With PBEsol ΔSCF on r2SCAN geometries, we obtain for a Ta atom (bonded to 1 C at 1.82 Å and 5 N at 2.14 to 2.67 Å; bonded to the added C; 0.3 Å outside the electrode's outer plane) at C on O's site (2.1 Å into the amorphous Al2O3 from the electrode's outer plane) in a stack of amorphous Al2O3 between TaN(001) electrodes with 4.8 more O per nm² (remark: atoms' shifts narrowly missed their lab check; one small model of the interface; the stack has a lower, rebuilt form) a Ta 4f core-level shift relative to the free TaF5 molecule (solid BE from E_F, molecular BE from E_vac) of -12.08 eV, a Ta 4f binding energy shift with respect to the average peak position within the electrode without the defect of -0.80 eV, an initial-state contribution to the Ta 4f core-level shift relative to the mean line position inside the electrode without the defect of -1.26 eV and a ΔE_B(Ta 4f), final-state component, with zero at the mean line inside the electrode of the defect-free stack of 0.46 eV.